DFT results

Q: What does MS2 give for LuSc3N4 (P-6m2)?
A: The harmonic mean of the directional hole effective masses is 0.358 m0.

Task: estimate the SevenNet-l3i5 (machine-learned potential) result for Zn₂Mg₃S₅ (I4̄m2, No. 119).
Answer: average volume per atom 21.9 Å^3/atom

Q: What does MACE-MPA-0 (machine-learned potential) give for CoCuAl2 (Imm2) (remark: doubtful: it relaxed to a cell whose proportions differ from the given one's by over 8%)?
A: The Hill shear modulus is 45.58 GPa, the E_VRH is 124.4 GPa, the ν (Hill average) is 0.365, the longitudinal acoustic velocity (polycrystalline average) is 6.021 km s⁻¹, the transverse wave speed cT in a polycrystalline solid is 2.776 km s⁻¹ and the Debye temperature derived from elastic moduli is 402.4 K.

Task: estimate the GW (G₀W₀@PBEsol) result for MoV₄ (R3̄m, No. 166).
Answer: calculated energy band gap 0.00 eV